Pbcn ZrO$_{2}$ (111) slab in vacuum (5 cation layers), indexed on a 5.0 × 5.6 × 5.2 Å cell, with 2 H2O taken up on each face per 48 Å² cell by r2SCAN on r2SCAN+rVV10 geometries (remark: the same calculation in r2SCAN+rVV10 missed its lab check; the Pbcn crystal isn't quite a minimum; it may have no barrier to the lower form; only metastable) -> surface energy γ (mean of both faces, relative to the crystal and free H2O at 0 K) 0.23 J/m2, adsorption energy per H$_{2}$O relative to the bare film (negative if favorable) -1.645 eV
BN (F-43m, #216), As on the B site, charge +1, 1 unpaired electron, no free-carrier scattering by HSE06 (partly with r2SCAN force constants) + T-matrix and Boltzmann transport (remark: the same calculation in r2SCAN missed its lab check on dopants that give free carriers; the defect's scattering is probably a little low; leaves out scattering by the defect's spin or reorientation; from a small supercell, whose images affect the defect strongly) -> defect concentration for a 10% reduction in lattice thermal conductivity at 300 K 2.4e+18 cm⁻³, defect concentration for a 50% reduction in lattice thermal conductivity at 300 K 4.5e+19 cm⁻³
amorphous InGaZnO_x (In/Ga/Zn molar ratio 2/1/3), O atom (bonded to 2 In and 2 Zn; 3.20 Å from the defect) at an O vacancy holding one H (charge -1; as H on metal; the missing O was bonded to 1 In, 2 Ga and 1 Zn; nearest metals Ga at 1.3 Å, In at 1.7 Å, Zn at 2.7 Å, Ga at 3.1 Å and Zn at 3.3 Å) by DFT (r2SCAN) (remark: not checked against measurements; a learned potential made the glass; metals trap two of the electrons, and in HSE06 such forms are almost never as stable as charge +1; without the cell's charged background, about 0.2 eV higher per unit of positive charge; with the core hole its sign may differ) -> initial-state O 1s core-level binding energy shift relative to the O average in the defect-free film 0.10 eV, initial-state contribution to the O 1s binding energy shift, referenced to the same atom with no defect present -0.26 eV
entrance-channel complex of the gas-phase RuCl₂(CO)₃ + SiH₄ → Ru(SiH₃)Cl(CO)₃ + HCl silylation, S = 0 by ωB97X-D3(BJ) -> scissile Ru–Cl bond distance 2.37 Å, Ru-Cl MBO (bond broken on reaction) 0.88, scissile H–Si bond distance 1.57 Å, H-Si MBO (bond broken on reaction) 0.56, Ru–Si distance (bond formed in the reaction) 2.83 Å, Mayer bond order of the new Ru–Si bond made by the reaction 0.26
cyclopentadienyl transfer from adsorbed Al(N(CH$_{3}$)$_{2}$)(Cp) to the Al/Ir-terminated IrAl(110) surface to leave adsorbed Al(N(CH$_{3}$)$_{2}$) by r2SCAN+rVV10//rev-vdW-DF2 (remark: this method puts whole depositions too far uphill) -> reaction energy with each species adsorbed separately 0.18 eV
Si-I, complex of the Co interstitial and a substitutional C atom, charge 0, spin 1/2, about C2v symmetry, nucleus: Si with 4 Si at 2.35 to 2.40 Å and 1 Co at 2.50 Å, 2.5 Å from the atom with the most spin by PBEsol on HSE06 geometries -> net spin within the atom's Voronoi cell -0.012 electrons
SiH$_{3}$SiH$_{2}$SiH$_{2}$* dissociation to SiH$_{2}$SiH$_{2}$* and SiH$_{3}$* on the silicon-terminated (021) surface of C49-phase TiSi$_{2}$ (a < c < b setting) by RPBE//rev-vdW-DF2 (remark: not checked against measurements) -> reaction energy with each species adsorbed separately -1.23 eV
amorphous InGaZnO4, Ga atom (neighbours O at 1.90, 1.94, 1.98 and 1.98 Å; H at 1.61 Å; nearest metal In at 2.97 Å; 1.61 Å from the defect) at an O vacancy holding one H (charge -1; as H on metal; the missing O was bonded to 2 In, 1 Ga and 1 Zn; nearest metals In at 2.1 Å, Ga at 2.1 Å, Zn at 2.2 Å, In at 2.3 Å and Zn at 3.3 Å) by r2SCAN ΔSCF (remark: not checked against measurements; a learned potential made the glass; it may ionize in a larger cell; metals trap two of the electrons, and in HSE06 such forms are almost never as stable as charge +1; without the cell's charged background, about 0.2 eV higher per unit of positive charge) -> XPS chemical shift ΔE$_{b}$ of the Ga 2p level relative to its mean in the defect-free film 0.22 eV
reaction CH3O* + NH3* → CH3OH* + NH2* on N-terminated ε-TaN(10-11) by optB88-vdW//rev-vdW-DF2 (remark: the same calculation in rev-vdW-DF2 missed its lab check) -> activation barrier from reactants adsorbed at infinite separation 1.30 eV
a-Si$_{3}$N$_{4}$ with 4.3 NH$_{2}$/nm² and 4.3 NH/nm², reaction N-H* + Hf(NMe2)4 → N-Hf(NMe2)3* + HNMe2 (Hf(NMe2)4 = tetrakis(dimethylamido)hafnium) at a full inhibitor layer of CF3COOH (bound by CF3COOH + NH2* → C2O2F3* + NH3; 3.4 per nm²), less one molecule per cell,, 1.16 nm² cell by HSE06-D3(BJ)//r2SCAN+rVV10 (remark: not checked against measurements; its edge-sharing tetrahedra may be unusually reactive; one patch of a glass that a learned potential made; the slab has a lower form) -> transition-state energy referenced to the reactants at infinite separation 0.12 eV, energy barrier with respect to the adsorbed state 0.88 eV, shift of the transition-state energy by the inhibitor, inhibited less uninhibited surface, each at its best site 1.05 eV, reaction energy to the adsorbed products, relative to the separated reactants -0.12 eV, ΔE, separated reactants → separated products -0.15 eV
a-SiO$_{2}$ with OH:Si = 1:6 (Si$_{36}$O$_{75}$H$_{6}$ cell), reaction Si-OH + H2O → Si-OH + H2O of one molecule with one Si-OH bond, at one 1.6 Å bond picked as typical, with the attacked Si bonded to 4 O, and the leaving O to 1 H and 1 Si at an angle of 126° to the bond, at the transition state by r2SCAN+rVV10 (remark: the glass is a bond-switching model) -> Bader atomic charge Q of the attacked silicon centre 3.27 e, Bader effective charge of the departing O atom -1.40 e, partial charge (Bader) on the molecule's O -1.39 e, net Bader charge on the transferring H 0.66 e
gas-phase reaction between NiCl$_{2}$ and SiH$_{3}$ yielding NiCl and SiH$_{3}$Cl by abstraction by r2SCAN-D4//ωB97X-D3(BJ) (remark: the same calculation in ωB97M-V missed its lab check on transition metals' reaction enthalpies) -> heat of reaction ΔH at 298 K -42.0 kJ mol⁻¹
wurtzite ZnO (P63mc), N on O's site next to interstitial Zn, charge +2, spin 1/2, about C1 symmetry, nucleus: Zn with 3 O at 1.95 to 1.97 Å and 1 N at 2.09 Å, 2.09 Å from the atom with the most spin by DD-PBE0 on HSE06 geometries -> C$_{Q}$(⁶⁷Zn) 17.1 MHz, net spin within the atom's Voronoi cell 0.040 electrons
corundum (Al$_{2}$O$_{3}$), C on the O site, charge +3, spin 1/2, about C1 symmetry, nucleus: Al with 5 O at 1.85 to 1.97 Å and 1 C at 2.18 Å, 2.18 Å from the atom with the most spin by hybrid DFT (HSE06) (remark: the isotropic part lacks core polarization) -> ²⁷Al Fermi contact coupling A$_{iso}$ 13.0 MHz, axial part b of the aluminum-27 hyperfine interaction (A∥ = A$_{iso}$ + 2b) 6.03 MHz
gaseous RuH(PF3)4, name: hydridotetrakis(trifluorophosphine)ruthenium by ωB97X-D3(BJ) -> lowest Hirshfeld spin population on one trifluorophosphine ligand 0.07, highest Hirshfeld spin population on one trifluorophosphine ligand 0.12
Hf$_{0.5}$Zr$_{0.5}$O$_{2}$ (polar orthorhombic, No. 29) doped with Ba and Ta on 6.25% and 12.5% of the cation sites respectively, stress-free, one quasi-random Hf13Zr13Ta4Ba2O64 cell, single domain, axis 1 the long one and 3 along the polarization as counted from fluorite by DFT (r2SCAN) (remark: not checked against measurements) -> piezoelectric charge coefficient (d33) -2.0 pm/V, piezoelectric charge coefficient (d31) -8.5 pm/V, piezoelectric charge coefficient (d32) -3.7 pm/V, piezoelectric charge coefficient (d15) -5.9 pm/V, piezoelectric charge coefficient (d24) 6.3 pm/V, d33,f (clamped film, along c) -5.13 pm/V
bare Ru(0001), tricarbonyl(trimethylenemethane)ruthenium adsorbed on a full inhibitor layer of benzotriazole (bound by benzotriazole → C6H5N3*; 1.9 per nm²), less one molecule per cell,, 1.57 nm² cell, gas at 10 Pa by transition-state theory on r2SCAN+rVV10 (remark: not checked against measurements; with estimated vibrations) -> log10(equilibrium coverage) of the molecularly adsorbed species at 250 °C, as a fraction of sites and with reactions neglected 0.0
wurtzite GaN, Au on the Ga site, net spin 1 μB at charge -1 and 0 μB at charge -2 by DD-r2SCAN (remark: such barriers missed their lab check, and real ones can be far lower) -> ΔE$_{b}$ for electron capture, q = -1 (classical, from potential energy curves along the configuration coordinate) 0.28 eV, Marcus electron-capture barrier, q = -1 0.27 eV, Marcus barrier for hole capture in charge state -2 1.88 eV
the reaction CHCHCHCHCH* → CHCHCHCCH* + H* on Si-terminated hexagonal MoSi2(10-11) by optB88-vdW//rev-vdW-DF2 (remark: the same calculation in rev-vdW-DF2 missed its lab check) -> E$_{TS}$ − E$_{IS}$, with the adsorbed reactant as initial state 1.07 eV
Al(CH3)2ClI adsorbed on Al-terminated θ-CuAl2(001) precovered with 8.2 Cl per nm², 1.46 nm² cell by rev-vdW-DF2 (remark: the surface itself rearranges; the layer rearranges into a higher form than its reference, and a lower one may exist) -> sum of net atomic Bader charges over the adsorbate -0.67 e, adsorbate-induced work function change -0.16 eV, highest harmonic wavenumber of the adsorbate 3022 cm^-1
one Cs atom on free-standing pristine monolayer 1H-MoSe2 by RPBE on r2SCAN+rVV10 geometries (remark: the same calculation in r2SCAN+rVV10 missed its lab check) -> binding energy at the global-minimum site with respect to the free atom, positive if bound 1.00 eV, energy at the penetration transition state, referenced to the free atom 9.83 eV
amorphous oxide of In and Zn in the atomic ratio 1:3, In atom (bonded to 5 O; to 6 O without the defect; 3.61 Å from the defect) at an O vacancy holding one H (charge -1; as H on metal; the missing O was bonded to 1 In and 3 Zn; nearest metals Zn at 1.5 Å, Zn at 2.0 Å, Zn at 2.1 Å, In at 2.1 Å and In at 3.5 Å) by HSE06 on r2SCAN geometries (remark: such values missed their lab check, which had only other elements; a learned potential made the glass; it may ionize in a larger cell; metals trap two of the electrons, and in HSE06 such forms are almost never as stable as charge +1) -> ¹¹⁵In NQCC (C_Q) 302 MHz
gaseous [GaMe2Br]2 by PBE0-D3(BJ) -> central-atom-to-ligand Ga-C distance 1.944 Å, central-atom-to-ligand Ga-Br distance 2.537 Å, IAO atomic charge at the Ga center 0.76 e, atoms-in-molecules (AIM) charge of the central Ga atom 1.34 e, interatomic distance between the two central atoms 3.497 Å
interstitial Sb in organosilicate glass (SiCOH) with a methyl-to-Si ratio of 1, charge +1, mean over cells' lowest sites by DFT (r2SCAN) (remark: this method missed its lab check; the glass is a bond-switching model) -> minimum interatomic distance to Sb 1.72 Å
gas-phase reaction cyclo[C(CH2CH3)(SiI3)CHCHCHCH] → cyclo[C(CHCH3)CHCHCHCH] + SiHI3 by ωB97M-V//PBE0-D3(BJ) (remark: this method missed its lab check on main-group barriers) -> one-step enthalpy of activation, 298 K 297.6 kJ mol⁻¹
α-SnO (P4/nmm), Rh on Sn's site by DD-RSH-CAM -> nearest-neighbour distance d$_{NN}$ of Rh (neighbour: O), charge 0 1.97 Å, distance of the Rh atom from the lattice site, charge 0 0.77 Å, nearest-neighbour distance d$_{NN}$ of Rh (neighbour: O), charge -1 2.05 Å, distance of the Rh atom from the lattice site, charge -1 0.90 Å
α-cristobalite SiO2(101) with 4.9 single silanols per nm², O atom (in C6H19AlHfN3O2; bonded to H and Al; accepting an H bond from O) of the adsorbed product of the step Al-O-H* + Hf(NMe2)4 → Al-O-Hf(NMe2)3* + HNMe2 (earlier: AlMe3 monomer binds at O-H and loses Me as CH4, then H2O replaces the grafted group's Me with OH, releasing CH4 (twice)), coverage 0.61 per nm² by HSE06 ΔSCF on r2SCAN+rVV10 geometries (remark: not checked against measurements; the product may have lower forms) -> O 1s CLS relative to O coordinated to 2 H in an isolated H$_{2}$O molecule -2.01 eV
InP (F-43m) at a substitutional Cd doping level of 6.1×10²⁰ cm⁻³ (In-site dopant fraction x = 3.12%), periodic array of neutral dopants, at the undoped r2SCAN+rVV10 lattice, no spin-orbit coupling by HSE06 on r2SCAN geometries (remark: this method missed its lab check) -> theoretical shift in bandgap energy from the undoped to the doped crystal (host-like band edges) -0.035 eV
c-[C(CHCH$_{2}$)CHCHCHCH]* + O* → c-[C(CHCH)CHCHCHCH]* + OH* on Rh(111) by rev-vdW-DF2 (remark: this method missed its lab check) -> activation barrier from reactants adsorbed at infinite separation 1.49 eV
sinoite (Si$_{2}$N$_{2}$O), H interstitial, charge 0, spin 1/2, about Cs symmetry, nucleus: N with 3 Si at 1.72 to 1.73 Å, 2.55 Å from the atom with the most spin, mean of 2 alike by hybrid DFT (HSE06) (remark: this charge is never the stable one) -> smallest-magnitude principal value of the ¹⁴N hyperfine tensor 4.04 MHz, ¹⁴N A-tensor eigenvalue of intermediate magnitude 4.05 MHz, largest-magnitude principal value of the ¹⁴N hyperfine tensor 9.74 MHz, core-polarization correction to the ¹⁴N Fermi-contact hyperfine coupling -1.62 MHz
clean (100) surface of TiN, N atom (bonded to 3 C, and to Ti of the surface) of intact adsorbed NMe3, coverage 0.86 per nm² by r2SCAN ΔSCF on r2SCAN+rVV10 geometries (remark: its lab check passed, but had no case like this; the hole is probably overscreened in this small cell) -> N 1s binding energy (referenced to the Fermi level, calibrated to one measured line) 401.47 eV, binding energy offset of the nitrogen 1s photoemission peak from the substrate's own peak 4.25 eV, final-state (screening) contribution to the N 1s binding energy shift from the substrate line 1.95 eV
amorphous Al2O3 on amorphous InGaZn4O7, O vacancy with added 2 H (charge +2; 0.1 Å into the amorphous Al2O3 from the interface; nearest its centre are H at 0.9 Å, H at 1.3 Å and Zn at 2.0 Å) in a stack by PBEsol on HSE06 geometries (remark: atoms' shifts narrowly missed their lab check; one small model of the interface; includes a wider rearrangement of the stack; atoms move off their sites) -> defect-induced initial-state Zn 2p CLS of a single atom at 2.0 Å from the centre of the defect 1.03 eV, defect-induced initial-state O 1s CLS of a single atom at 2.0 Å from the centre of the defect 1.43 eV, defect-induced In 3d core-level binding energy shift (initial-state approximation, mean of 2 atoms at 2.7 Å from the defect centre) 0.39 eV, defect-induced initial-state O 1s CLS of a single atom at 2.9 Å from the centre of the defect 0.84 eV, defect-induced initial-state O 1s CLS of a single atom at 3.0 Å from the centre of the defect 0.40 eV, defect-induced initial-state O 1s CLS of a single atom at 3.1 Å from the centre of the defect 0.43 eV